First-principles data

PBEsol run on rock-salt zirconium monocarbide, (001) face, 9.3 Å thick film finished: density of states within about 0.2 eV of the Fermi level = 0.157 states/eV per atom
AM05 run on PtCu2Al2, thin film exposing the (001) face, ~13 Å slab cut parallel to the {110} planes of the tetragonal parent structure finished: density of states within about 0.2 eV of the Fermi level = 0.286 states/eV per atom
LDA run on TiSi (Cmmm) finished: density of states within about 0.2 eV of the Fermi level = 0.568 states/eV per atom, mean Fermi velocity = 4.414 10⁵ m/s
PBEsol run on TaWO4 (Cmmm), (100) face, 14.0 Å thick film finished: density of states within about 0.2 eV of the Fermi level = 0.465 states/eV per atom
LDA run on A7 antimony, (0001) face, 7.4 Å thick film (remark: doubtful) finished: density of states within about 0.2 eV of the Fermi level = 0.092 states/eV per atom
BLYP run on B2 AlRu, (110) face, 8.4 Å thick film finished: density of states within about 0.2 eV of the Fermi level = 0.854 states/eV per atom
PBEsol run on titanium (Ti), thin film exposing the (10-10) face, thickness of about 13 Å, with substitution of the outermost Ti by Ta finished: density of states within about 0.2 eV of the Fermi level = 1.435 states/eV per atom
PBE+D3(BJ) run on AlBNP (Cm) finished: density of states within about 0.2 eV of the Fermi level = 0.127 states/eV per atom
PBEsol run on TaMoCo2 (Pmmm), (110) face, 4.3 Å thick film finished: density of states within about 0.2 eV of the Fermi level = 1.371 states/eV per atom
PBEsol run on inverse Heusler Fe2NiSi, (110) face, 5.9 Å thick film finished: density of states within about 0.2 eV of the Fermi level = 0.827 states/eV per atom, spin polarisation near the Fermi level = -28.06 %, largest spin moment on one atom = 2.807 μB
r²SCAN run on Hf2TiC3 (I4/mmm), (110) face, 6.8 Å thick film finished: density of states within about 0.2 eV of the Fermi level = 0.167 states/eV per atom
LDA run on TiRuNiAl (P4mm) finished: density of states within about 0.2 eV of the Fermi level = 0.385 states/eV per atom, mean Fermi velocity = 3.800 10⁵ m/s